Computed values

1. K2AuP (Cmcm): r2SCAN+rVV10 and r2SCAN position of the strongest infrared absorption band 256 cm⁻¹, integrated intensity of the strongest infrared absorption band 219 km/mol, total infrared absorption intensity 695 km/mol, maximum polar LO phonon wavenumber 322 cm⁻¹
2. Ag5InF8 (C2/m): DFT (r2SCAN) position of the strongest infrared absorption band 201 cm⁻¹, integrated intensity of the strongest infrared absorption band 378 km/mol, total infrared absorption intensity 2386 km/mol, maximum polar LO phonon wavenumber 458 cm⁻¹
3. chromatite (calcium chromate): DFT (r2SCAN) position of the strongest infrared absorption band 904 cm⁻¹, integrated intensity of the strongest infrared absorption band 1850 km/mol, total infrared absorption intensity 3742 km/mol, maximum polar LO phonon wavenumber 1025 cm⁻¹
4. Cr(BF4)F (C2/c): r2SCAN+U and HSE06 position of the strongest infrared absorption band 1111 cm⁻¹, integrated intensity of the strongest infrared absorption band 780 km/mol, total infrared absorption intensity 2777 km/mol, maximum polar LO phonon wavenumber 1210 cm⁻¹
5. SrMn(SeO4)2 (R-3): r2SCAN+U and HSE06 position of the strongest infrared absorption band 850 cm⁻¹, integrated intensity of the strongest infrared absorption band 1933 km/mol, total infrared absorption intensity 4986 km/mol, maximum polar LO phonon wavenumber 914 cm⁻¹
6. Sn7GeO16 (Immm): DFT (r2SCAN) position of the strongest infrared absorption band 455 cm⁻¹, integrated intensity of the strongest infrared absorption band 5988 km/mol, total infrared absorption intensity 18362 km/mol, maximum polar LO phonon wavenumber 764 cm⁻¹
7. sodium hexafluorostannate (P4_2/mnm): DFT (r2SCAN) position of the strongest infrared absorption band 538 cm⁻¹, integrated intensity of the strongest infrared absorption band 495 km/mol, total infrared absorption intensity 1493 km/mol, maximum polar LO phonon wavenumber 605 cm⁻¹
8. LaAg3S3 (R-3): DFT (r2SCAN) position of the strongest infrared absorption band 174 cm⁻¹, integrated intensity of the strongest infrared absorption band 915 km/mol, total infrared absorption intensity 2375 km/mol, maximum polar LO phonon wavenumber 289 cm⁻¹